First-principles data

Within DFT-PBEsol, corundum V<sub>2</sub>O<sub>3</sub> (R-3c, no. 167) (+2.4% uniaxial strain parallel to [0001]) is found to have a mean transverse strain of -0.903 %.
Sn<sub>4</sub>S<sub>3</sub>Se<sub>4</sub>Te (P3m1, no. 156) (-1.5% uniaxial strain parallel to [0001]) was studied in r2SCAN+D3(BJ), where its mean transverse strain equals 0.137 %.
Hf<sub>3</sub>Zr<sub>2</sub>C<sub>5</sub> (R-3m, no. 166) (+1% uniaxial strain parallel to [0001]) was studied in DFT-PBEsol, where its mean transverse strain equals -0.218 %.
InAl4P2As3 (R3m) (+1% uniaxial strain along [0001]) was studied in DFT-PBEsol, where its mean transverse strain equals -0.217 %.